Calculations on ZrW$_2$NbC$_4$ in No. 12 with vdW-DF2 yield a calculated bandgap energy of 0.00 eV. Calculations on Fe$_2$NiSi in No. 123 with PBEsol yield an atomic volume of 10.8 Å³ per atom. Calculations on RhPtCu$_2$Al$_2$ in No. 42 with PBEsol yield an E$_{form}$ of -0.21 eV per atom. With HSE06, we obtain for CdAc$_2$O$_4$ in No. 139 a calculated E$_g$ (direct) of 4.151 eV. With PET-OMat-S (machine-learned potential), we obtain for Au$_3$TaSe$_4$ in No. 46 a highest Gamma-point phonon wavenumber of the calculated cell of 244.7 1/cm and a relative energy vs. P$\bar{4}$3m ordering of 156.7 meV per atom. With r2SCAN, we obtain for GaInPAs in Ima2 an atomic volume of 24.2 Å³ per atom. Calculations on La$_4$Te$_3$ in No. 166 with LAK yield a DOS within ~0.2 eV of E$_F$ of 0.807 states/eV per atom. With r2SCAN, we obtain for IrGa in Pnma a D$_{calc}$ of 14.41 g/cm3, a ⟨d$_{NN}$⟩ of 2.521 Å, a lattice parameter a of 5.391 Å, a cell length b of 4.030 Å, a length of lattice vector c of 5.559 Å and an average distance from the Ga site to its 6 nearest neighbors of 2.578 Å. With r2SCAN, we obtain for Sc$_3$Pt in No. 63 a D$_{calc}$ of 6.241 g/cm3, a ⟨d$_{NN}$⟩ of 2.740 Å, a lattice parameter a of 3.521 Å, a cell length b of 11.39 Å, a length of lattice vector c of 8.755 Å and an average distance from the Pt site to its 6 nearest neighbors of 2.741 Å. Calculations on MgVF$_5$ in No. 15 (in the MgInF$_5$ lattice) with PBEsol+DMFT yield a maximum long-time d-shell magnetic moment in the paramagnetic phase of 1.967 Bohr magnetons and a maximum short-time (τ = 0) d-shell moment of 2.070 Bohr magnetons. With PET-OMAD-S (machine-learned potential), we obtain for Cd2Hg2ZnSe5 in I-4m2 (+1% uniaxial strain along [001]) a strain energy E$_s$ of 0.219 meV per atom and a σ (uniaxial, tension positive) of 0.264 GPa. Calculations on SiZrTi$_2$O$_8$ in No. 89 with HSE06 yield a calculated E$_g$ (direct) of 2.452 eV and a median ħω of optical transitions of 7.883 eV.